| Formula | Symmetry | Case | Method | Remark | Result |
|---|---|---|---|---|---|
| T-phase (P42/nmc) ZrO2 (112) film with 8 layers of metal ions and vacuum on both sides | - | indexing cell 3.6 × 3.6 × 5.2 Å, biaxial strain: -1.5%, adsorbates: none | r2SCAN+rVV10 | not checked against measurements | mean bond length in cation layer 1 (counted from the surface, mean of both faces) 2.104 Å; mean bond length in cation layer 2 (counted from the surface, mean of both faces) 2.118 Å; mean bond length in cation layer 3 (counted from the surface, mean of both faces) 2.170 Å; mean bond length in cation layer 4 (counted from the surface, mean of both faces) 2.141 Å |
| gas-phase reaction ZrCp(NMe2)3 + NH3 → ZrCp(NH2)(NMe2)2 + HNMe2 | - | - | PBE0-D3(BJ) | - | magnitude of the transition state's imaginary frequency 1148 cm-1; N-H distance in the transition state (breaking bond) 1.259 Å; Zr-N distance in the transition state (breaking bond) 2.364 Å; N-H distance in the transition state (forming bond) 1.310 Å; Zr-N distance in the transition state (forming bond) 2.369 Å |
| anatase-phase TiO2 in which tin replaces 4 of the titanium atoms in 8 formula units | - | P2221, one SQS, σij = 0, ideal anatase frame with a ≤ b | LDA | the same calculation in PBEsol on the r2SCAN+rVV10 structure missed its lab check | optical permittivity along a 5.19; optical permittivity along b 5.19; optical permittivity along c 5.04 |
| NEt3 adsorbed on bare Cu(111) | - | intact molecule, surface coverage 1.14 nm^-2 | r2SCAN+rVV10 | - | deformation energy of the surface 0.01 eV; deformation energy of the adsorbate 0.12 eV; interaction energy of the deformed adsorbate and surface -1.12 eV; nonlocal dispersion term of the adsorption energy -0.58 eV |
| Al,Sc-codoped polar orthorhombic (Pca2_1) HfO2 with Al on 3.12% and Sc on 3.12% of the cation sites and compensating vacancies on 1.56% of the O sites | - | stress-free cell, one SQS of composition Hf30AlScO63, uniform +P to -P reversal, polar ↔ spacer layers | r²SCAN | the same calculation in r2SCAN+rVV10 missed its lab check; another path to the same state is lower; real films switch at far lower fields | intrinsic coercive field from the path's steepest slope (forward) 15.9 MV/cm; intrinsic coercive field from the path's steepest slope (backward) 13.2 MV/cm |
| Ag-substituted Ru(0001) (one host atom replaced in the top layer) | - | - | rev-vdW-DF2 | this method missed its lab check on pure metals | substitution energy (Ag taken from solid Ag, Ru returned to solid Ru) 0.12 eV; segregation energy (from the like site 4.2 Å deep, negative if this site is favored) -1.56 eV |
| alpha-quartz SiO2 | P3221 | Cd on Si's site, net spin 4 μB at charge +2 and 3 μB at charge +1, in a metastable form at charge +1 | HISS | the same atoms are lower as another defect; the spin is unsure | mass-weighted displacement ΔQ between the charge states (+2/+1) 4.12 amu^½ Å; largest displacement of an atom between the charge states (+2/+1) 0.31 Å |
| SiH adsorbate on CoSi2(111), Si-terminated | - | - | RPBE//rev-vdW-DF2 | the same calculation in rev-vdW-DF2 missed its lab check | formation energy (against SiH4(g) and H2(g)) -0.57 eV |